{"compound": "low-density amorphous structure of InGaZnO4 at 5.24 grams per cubic centimetre", "system": "H atom (neighbours Zn at 1.61 Å (which has 3 O); nearest O at 2.89 and 2.90 Å) at an O vacancy holding two H (charge 0; as two H on metals; the missing O was bonded to 2 Ga and 2 Zn; nearest metals Ga at 1.8 Å, Zn at 2.1 Å, Ga at 2.7 Å, Zn at 2.7 Å and Zn at 3.6 Å)", "method": "r2SCAN", "remark": "such values missed their lab check, which had only other elements; a learned potential made the glass; includes a lasting rearrangement of the glass", "²H quadrupole coupling constant C_Q [MHz]": 0.060, "quadrupole asymmetry parameter η": 0.05}